Simulation summary

W6Mo (110) (space group No. 12), t_film = 13.0 Å | PET-MAD-S 1.6 (machine-learned potential) | surface energy per unit area: 3.73 J m-2
NbCo3 (space group No. 123), (001) biaxial strain, ε∥ = -2% | r²SCAN | N(E) within ~0.4 eV of EF: 0.883 states/eV per atom
Hg2Zn3S4Se (space group R3m) | PBEsol | GH: 23.41 GPa | isotropic Young's modulus in the Voigt–Reuss–Hill (VRH) scheme: 62.84 GPa | elastic modulus C11: 94.58 GPa | elastic modulus C12: 50.59 GPa | elastic modulus C13: 46.29 GPa
Rb2Pd3Se4 (space group No. 70) | PBEsol | cell volume per atom: 26.4 A^3/atom
Mg4AlSb (space group No. 166), Ag at the Mg position (Ag_Mg) (10-fold site), 1-in-16 replacement | PBE | N(E) within ~0.4 eV of EF: 0.219 states/eV per atom
ZrTiC2 (space group R-3m), neutral O interstitial, 28-atom cell, from the pure elements | SevenNet-0 (machine-learned potential) | defect formation enthalpy ΔHf: -0.12 eV
WHfO4 (100) (space group No. 47), t_film = 7.6 Å | r²SCAN (remark: doubtful: it includes the strain energy of another functional's geometry) | surface energy per unit area: 1.62 J m-2
bcc Mo (110), t_film = 11.1 Å | PBEsol | N(E) within ~0.2 eV of EF: 0.819 states/eV per atom